{"formula": "α-cristobalite SiO2(101) with single silanols (one OH per surface Si) at 4.9 per nm²", "case": "reaction O-SiMe3* + N2O → O-SiMe2(OMe)* + N2 (oxidant's insertion; following O-H* + SiMe3(NMe2) → O-SiMe3* + HNMe2; the grafted Si is bonded to one O of the surface), 1.63 nm² cell", "xc": "r2SCAN+rVV10", "Bader charge of the reacting Si atom at the transition state [e]": 3.05, "Bader charge of the reacting C atom at the transition state [e]": -0.52, "Bader charge of the reacting N atom at the transition state [e]": 0.08, "Bader charge of the reacting O atom at the transition state [e]": -0.59}